Simulation summary

alpha-VIr / r2SCANh / μ_spin(V): 0.72 Bohr magnetons
vanadium germanide V5Ge3 [I4/mcm, #140] / LDA / μ_spin(V): 0.00 Bohr magnetons